crystal & symmetry & case & theory & result \\
\hline
monoclinic Lu$_3$Cu$_6$ScIn$_2$O$_{12}$ & C2/m & - & hybrid DFT (HSE06) & κ$_L$ along the highest-κ$_L$ direction (BTE, HSE06, 300 K) 18.15 W/mK; fraction of bulk lattice thermal conductivity retained at a grain size of 50 nm at room temperature (HSE06) 31 % \\
hexagonal ErHS & P$\bar{6}$m2 & temperature: 300, grain: 20 & hybrid DFT (HSE06) & κ$_L$ along the highest-κ$_L$ direction (BTE, HSE06, 300 K) 23.75 W/mK; average isotopically pure lattice thermal conductivity at room temperature (BTE, HSE06) 23.67 W/mK; relative contribution of four-phonon processes to the scattering of heat-carrying modes at room temperature, from the Boltzmann transport equation with HSE06 4.2 %; κ-weighted median phonon MFP (HSE06, BTE, 300 K) 97.9 nm; 300 K lattice thermal conductivity (LTC) along a from the Peierls–Boltzmann equation using HSE06 23.75 W/mK; lattice thermal conductivity along the b axis at room temperature from the Boltzmann transport equation with HSE06 23.75 W/mK \\